Simulation summary

ωB97M-V without VV10//ωB97X-D3(BJ) gives gaseous Nb(SH)4 (name: tetrakis(sulfanyl)niobium) (remark: not checked against measurements) a mean static electronic polarizability of 20.2 Å³.
ωB97M-V without VV10//ωB97X-D3(BJ) gives gaseous GeH2(thf) (name: dihydrido(tetrahydrofuran)germanium) (remark: not checked against measurements) a mean static electronic polarizability of 13.7 Å³.